formula, space group, case, measured, functional, remark, result
In3P2As, "Imm2, #44", -, -, PET-OMat-S (machine-learned potential), -, enthalpy of formation -0.23 eV atom⁻¹
BaTi2Sb2S, P4/mmm, "neutral Ti vacancy, 24-atom cell", -, GGA-PBEsol, -, largest atomic shift in the host crystal 0.074 angstrom
TiSSe, "P63mc, #186", "two-dimensional (2D) nanosheet, 5 layers thick", -, vdW-DF2, "doubtful: the k-mesh, or the interpolation on it, may be too coarse", electronic DOS in a window of about ±0.2 eV centered on the Fermi energy 0.240 states/eV per atom
B2 ScAl, Pm-3m, "Ta substituting for Sc, 1 in 16", -, GGA-PBEsol, -, substitutional energy 1.49 eV
Cs3Rb3Au2Ge8, "Pmm2, #25", -, -, MACE-MPA-0 (machine-learned potential), -, enthalpy of formation -0.27 eV atom⁻¹
Li3Mg, "Fm-3m, #225", -, -, PET-OMAD-S (machine-learned potential), -, bulk modulus B0 19 GPa
Fe2As, P4/nmm, "Mn substituting for Fe (12-fold site), 1 in 16", -, r²SCAN, -, electronic DOS in a window of about ±0.4 eV centered on the Fermi energy 0.616 states/eV per atom; spin polarisation near the Fermi level -37.89 %; net spin magnetisation per cell 44.64 μ_B; maximum atom-resolved spin moment 3.088 μ_B
MoN (molybdenum mononitride), "Amm2, #38", with -3% equibiaxial strain applied parallel to (10-10), -, r²SCAN, -, electronic DOS in a window of about ±0.4 eV centered on the Fermi energy 0.516 states/eV per atom
CaSO4 (calcium sulphate), "Pmn21, #31", "neutral missing S atom, 24 atoms/cell", -, HSEsol, -, calculated electronic gap between occupied and empty levels 3.174 eV; net spin magnetisation per cell 6 μ_B; maximum atom-resolved spin moment 1.692 μ_B
anatase-type zirconium oxide(001) surface, -, 5.3 Å thick, "ZrO2 (amorphous): mean surface energy 0.7 J/m² (surface enthalpy, derived from experimental data)", SCAN, doubtful: it includes the strain energy of another functional's geometry, γ_surf 1.29 J/m2
Ca3Ag3AsP2, "P3, #143", "neutral missing Ca atom, pure-element reservoirs, 27-atom supercell", -, GGA-PBEsol, -, formation energy E_f 3.85 eV
TiNbO4, "P-421m, #113", -, -, r²SCAN, -, net spin moment 0.17 μB/atom
SrCaTi2O6(100) surface, "I-42m, #121", 8.2 Å thick, -, GGA-PBEsol, -, ionization potential (IP) 5.88 eV
PtNiSi2(010) surface, "Pmc21, #26", 5.9 Å thick, -, r²SCAN, -, γ_surf 2.16 J/m2
NbIrGe, Pnma, "(010) surface, 3.9 Å film", -, revPBE, -, calculated Eg 0.00 eV
GaAlN2, "Pmn21, #31", -, -, PBE+D3(BJ), -, atomic volume 11.0 Å^3/atom